Simulation summary

Q: What does LDA give for a bismuth atom occupying a tellurium lattice site (next to 3 Hg and 1 Zn) in trigonal ZnHgCd2Te4 in P3m1 (1 in every 16 substituted) (remark: doubtful: it includes the strain energy of another functional's geometry)?
A: The substitution energy is 1.2 eV.

Task: estimate the SevenNet-l3i5 (machine-learned potential) result for a neutral nickel antisite on the silicon site in fluorite-type nickel disilicide (supercell size: 24 atoms, chemical potential limit: Ni-rich).
Answer: formation energy -1.2 eV

Task: estimate the PBE result for the rhombohedral Pb2SSe(11-20) surface in R-3m (8.5-Å-thick slab).
Answer: ionization potential 4.5 eV

Q: What does r²SCAN give for a neutral potassium vacancy in rhombohedral Pt2KS3 in R-3m (cell size N_atoms = 24)?
A: The mean outward shift of the defect site's first shell of neighbours is -0.005 Å and the largest shift of a host atom is 0.064 Å.